{"formula": "LaCeMn2Al6", "sg": "Fm-3m", "xc": "PBEsol", "formation energy [eV/atom]": -0.29}
{"formula": "WMo3", "sg": "P21/m", "xc": "PBEsol", "formation energy [eV/atom]": 0.35}